Calculations on Ca1 Hf2 O7 Zr1 [C2] ((001) in-plane biaxial strain of +2%) with DFT-HSE06 yield a computed smallest direct gap of 6.158 eV, an energy relative to the unstrained cell of 7.524 meV/atom and a mean in-plane stress, positive in tension of 3.829 GPa.
With DFT-r2SCAN, we obtain for Mg2 O1 S1 [Pmmn] a volume of 13.8 Å³ per atom.
Calculations on Au3 Dy1 Ga2 [P6/mmm] with LDA+U (remark: doubtful: the cells may be in different spin or electronic states, so their differences needn't come from the stated change) yield a density of states within about 0.2 eV of the Fermi level of 0.864 states/eV per atom, a spin polarisation near the Fermi level of -43.55 % and a largest spin moment on one atom of 5.022 μB.
With r²SCAN+rVV10, we obtain for paraelectric barium aluminum oxide (uniaxially strained by +0.75% along [1-100]) an energy relative to the unstrained cell of 0.287 meV/atom and a uniaxial stress, positive in tension of 0.833 GPa.
With PBEsol+DMFT, we obtain for Co1 Cs1 S2 [Immm] a largest lasting moment of a d shell in the paramagnet of 0.697 μB, a largest instantaneous moment of a d shell of 1.671 μB and a mass enhancement of the quasiparticles of 1.679.
Calculations on In1 Nb3 [P6_3/mmc] with rSCAN yield a density of states within about 0.2 eV of the Fermi level of 1.196 states/eV per atom.
With MACE-MPA-0 (machine-learned potential), we obtain for Al5 Zn3 [R-3m] an elastic constant C44 of 24.55 GPa, a Poisson's ratio (Hill average) of 0.390, a longitudinal speed of sound in a polycrystal of 4.682 km/s, a transverse speed of sound in a polycrystal of 1.991 km/s and an elastic Debye temperature of 265.3 K.
With DFT-HSE06, we obtain for Ba1 Pb2 Sn1 Te4 [P4/mmm] a volume of 36.5 Å³ per atom.
With DFT-PBEsol, we obtain for ScCuSe2 [Pnma] an electron effective mass of 0.67 electron masses.
With DFT-HSE06, we obtain for Ba2 F1 N2 [C2/c] ((001) in-plane biaxial strain of +2%) (remark: doubtful: a missing or small moment may come from starting with too little spin, or none) a density of states within about 0.2 eV of the Fermi level of 0.151 states/eV per atom.
With DFT-HSE06, we obtain for MoB4 (molybdenum tetraboride) [P6_3/mmc] a density of states within about 0.2 eV of the Fermi level of 0.107 states/eV per atom.
With DFT-PBEsol, we obtain for Ag3 Ge1 [Pm-3m] (remark: without LO-TO splitting) a highest zone-center phonon of 162 cm⁻¹.
With DFT-PBEsol, we obtain for H2 K2 S1 Se1 [Pm] an electron effective mass of 0.36 electron masses.
Calculations on Ca2 Ni1 Rh1 Zn1 [Imm2] (under 3 GPa) with DFT-r2SCAN yield a lowest optical phonon at the zone centre (negative if imaginary) of 116.3 cm⁻¹.
With DFT-r2SCAN, we obtain for BeCd3Se4 [I-42m] a volume of 25.3 Å³ per atom.
With optB88-vdW, we obtain for Cs1 F6 Ge1 Li1 [P312] (ε_biax = +3% in the (0001) plane, all other strains zero) an energy relative to the unstrained cell of 6.348 meV/atom and a mean in-plane stress, positive in tension of 1.855 GPa.
With DFT-PBEsol, we obtain for ordered In0.5Ga0.5As [R3m] a lowest optical phonon at the zone centre (negative if imaginary) of 36.16 cm⁻¹.
With DFT-r2SCAN, we obtain for manganese aluminium boride MAB phase [Cmmm] (ε_biax = +3% in the (001) plane, all other strains zero) a lowest optical phonon at the zone centre (negative if imaginary) of 148.3 cm⁻¹.
With DFT-PBEsol, we obtain for Al2 Mn1 Te4 [I-42m] a computed band gap of 0.61 eV.
Calculations on A15 trichromium silicide ((111) in-plane biaxial strain of -2%) with PET-OMAD-S (machine-learned potential) (remark: without LO-TO splitting) yield a highest zone-center phonon of 478 cm⁻¹.
With DFT-PBEsol, we obtain for Br3 Mg3 P1 [Pm] (at the lattice parameters of Mg3PCl3) (remark: without LO-TO splitting) a highest zone-center phonon of 459 cm⁻¹.
With B3LYP, we obtain for Ag2ZnSiS2Te2 [C2] a lowest optical phonon at the zone centre (negative if imaginary) of 39.63 cm⁻¹.
With DFT-r2SCAN, we obtain for Al3 As1 P2 [C222] a volume of 21.2 Å³ per atom.
Calculations on Ca5 P8 [C2/m] with DFT (LDA) yield a volume of 21.3 Å³ per atom.